We ran r2SCAN+D3(BJ) on TeAsI in No. 11 and found that its directional harmonic mean hole mass ⟨1/mh*⟩⁻¹ is 0.594 m_e. When Ba2AuO2Br in R-3m is calculated with GGA-PBEsol (remark: doubtful), the directional harmonic mean hole mass ⟨1/mh*⟩⁻¹ is 3.966 m_e. When LiBaGaP₂ in No. 12 is calculated with GGA-PBEsol, the directional harmonic mean hole mass ⟨1/mh*⟩⁻¹ is 0.317 m_e, the G_VRH is 30.85 GPa, the Hill-averaged Young's modulus is 76.51 GPa, the Hill-averaged Poisson ratio is 0.240 and the polycrystalline P-wave velocity is 4.593 km s⁻¹. We ran GLLB-SC on ordered CdSiP₁.₅As₀.₅ in No. 5 and found that its directional harmonic mean hole mass ⟨1/mh*⟩⁻¹ is 0.282 m_e. We ran r²SCAN on ordered Ga₀.₂Al₀.₈P₀.₄Sb₀.₁As₀.₅ in No. 5 and found that its directional harmonic mean hole mass ⟨1/mh*⟩⁻¹ is 0.286 m_e and its GaAl₄P₂As₃–GaAl₄P₂Sb₃ mixing energy (Imm2 endmembers as reference) is 9.563 meV atom⁻¹. When Li2BrI in Cm is calculated with r²SCAN (remark: doubtful), the directional harmonic mean hole mass ⟨1/mh*⟩⁻¹ is 1.262 m_e. We ran optB88-vdW on MgAg₂SiTe₂S₂ in No. 5 (remark: doubtful) and found that its directional harmonic mean hole mass ⟨1/mh*⟩⁻¹ is 1.029 m_e. We ran r2SCAN+SOC on InAl4As4Sb in R3m and found that its directional harmonic mean hole mass ⟨1/mh*⟩⁻¹ is 0.244 m_e. We ran rVV10 on SnGeS₃ in No. 14 and found that its directional harmonic mean hole mass ⟨1/mh*⟩⁻¹ is 0.777 m_e. When Sr4Zn2Sb3P in Cm is calculated with AM05, the directional harmonic mean hole mass ⟨1/mh*⟩⁻¹ is 0.280 m_e. We ran GGA-PBEsol on ordered Sr₀.₅Ca₀.₅AgO₂ in No. 2 and found that its directional harmonic mean hole mass ⟨1/mh*⟩⁻¹ is 0.679 m_e, its G_VRH is 39.75 GPa, its Hill-averaged Young's modulus is 104.9 GPa, its largest normal-mode wavenumber at the simulation cell's Brillouin-zone center is 504.8 cm⁻¹, its SrAgO₂–CaAgO₂ mixing energy (C2/m endmembers as reference) is 4.553 meV atom⁻¹ and its Hill-averaged Poisson ratio is 0.319. We ran vdW-DF3-opt1 on Cs₃RbOBr₂ in No. 71 (remark: doubtful) and found that its directional harmonic mean hole mass ⟨1/mh*⟩⁻¹ is 1.007 m_e. We ran r²SCAN on Mg₃Cd₃SeSTe₄ in No. 8 and found that its directional harmonic mean hole mass ⟨1/mh*⟩⁻¹ is 0.372 m_e. When Ba₂SrMg₃O₆ in No. 5 is calculated with GGA-PBEsol (remark: doubtful), the directional harmonic mean hole mass ⟨1/mh*⟩⁻¹ is 3.190 m_e. We ran r²SCAN on Ir2BiAsS2 in P21 and found that its directional harmonic mean hole mass ⟨1/mh*⟩⁻¹ is 0.466 m_e, its G_VRH is 93.45 GPa, its Hill-averaged Young's modulus is 232.7 GPa, its IrBiS–IrAsS mixing energy (P213 endmembers as reference) is 65.13 meV atom⁻¹, its Hill-averaged Poisson ratio is 0.245 and its polycrystalline P-wave velocity is 4.975 km s⁻¹. We ran r2SCAN+D3(BJ)-ATM on La2ScInO6 in P21/c (remark: doubtful) and found that its directional harmonic mean hole mass ⟨1/mh*⟩⁻¹ is 1.336 m_e. We ran r²SCAN on ordered Ta₀.₂₅Nb₀.₇₅NO in No. 8 (remark: doubtful) and found that its directional harmonic mean hole mass ⟨1/mh*⟩⁻¹ is 1.866 m_e. We ran GGA-PBEsol on Sn2PbCd2S5 in C2/m (remark: doubtful: the gap is so narrow that the bands may be inverted) and found that its directional harmonic mean hole mass ⟨1/mh*⟩⁻¹ is 0.280 m_e. We ran GGA-PBEsol on SrGaF₅ in No. 15 (remark: doubtful) and found that its directional harmonic mean hole mass ⟨1/mh*⟩⁻¹ is 6.987 m_e. When ordered CdS₀.₂₅Se₀.₅Te₀.₂₅ in No. 38 is calculated with HSE12, the directional harmonic mean hole mass ⟨1/mh*⟩⁻¹ is 0.299 m_e. When ordered Cs₀.₅K₀.₅HBr₂ in No. 97 is calculated with r²SCAN (remark: doubtful), the directional harmonic mean hole mass ⟨1/mh*⟩⁻¹ is 1.178 m_e. When Sc3InGa4O12 in C2/m is calculated with r2SCAN+D3(BJ), the directional harmonic mean hole mass ⟨1/mh*⟩⁻¹ is 1.591 m_e. We ran TASK on KHBr₂ in No. 140 (remark: doubtful) and found that its directional harmonic mean hole mass ⟨1/mh*⟩⁻¹ is 1.308 m_e. When Li₂CaBr₄ in No. 12 is calculated with GGA-PBEsol, the directional harmonic mean hole mass ⟨1/mh*⟩⁻¹ is 1.020 m_e, the G_VRH is 6.14 GPa, the Hill-averaged Young's modulus is 15.80 GPa, the Hill-averaged Poisson ratio is 0.286 and the polycrystalline P-wave velocity is 2.536 km s⁻¹.